{"compound": "monoclinic ZrO2", "space_group": "P21/c, No. 14", "system": "interstitial O next to O-site Cl (O_i–Cl_O), charge -2, spin 1/2, on the O site with 3 Zr at a mean 2.09 Å, about C1 symmetry, nucleus: Zr with 7 O at 2.05 to 2.21 Å, 3.38 Å from the atom with the most spin", "method": "DD-PBE0 on HSE06 geometries", "remark": "hardly checked against measurements for such a metal; much of the isotropic part may be the PAW potential's error; the isotropic part is numerically unsure by about 3 MHz; the orbital term is left out, and may be large; the isotropic part lacks core polarization", "⁹¹Zr isotropic hyperfine coupling constant [MHz]": -5.84}